First-principles data

[GLLB-SC] Rb2CaCl2I2 [I4/mmm]: calculated energy gap = 7.7 eV
[DFT (r2SCAN)] tetragonal LaPdMnGe2 [No. 119], at p = 10 GPa: electronic density of states near the Fermi level (within about 0.2 eV) = 0.307 states/eV per atom, spin polarization ratio near the Fermi energy = 12.85 %, largest on-site spin moment = 3.828 μB